Computed values

Compound	Space group	System	Method	Direction-averaged κ_L for 50 nm grains at room temperature from the phonon BTE with an MLIP [W m-1 K-1]
trigonal HfW6O14	#143	temperature: 300, grain: 50	Boltzmann equation in PET-MAD, on a structure that the potential relaxed and DFT didn't	5.37
tetragonal CdAs2 (cadmium diarsenide)	#98	temperature: 300, grain: 50	Boltzmann equation in PET-MAD, on a structure that the potential relaxed and DFT didn't	1.69